First-principles data

According to r2SCAN with semicore states, an O atom (bonded to 1 In, 1 Ga and 1 Zn at 1.83 to 2.09 Å) in low-density non-crystalline InGaZnO₄ (mass density 5.53 g/cm³) (pristine structure from quench run 1) (remark: such values missed their lab check; a learned potential made the glass) has a ¹⁷O quadrupolar coupling constant C_Q of 4.20 MHz.